Calculated properties

Task: estimate the GGA-PBEsol result for cubic perovskite EuTiO$_3$ ((001) plane strained biaxially by +0.5%).
Answer: maximum site-projected spin moment 6.493 Bohr magnetons, strain energy per atom 0.602 meV atom⁻¹ and average in-plane stress (tensile positive) 1.990 GPa

Q: What does LDA give for Mg$_7$CuO$_8$ [P2/m]?
A: The maximum site-projected spin moment is 0.594 Bohr magnetons.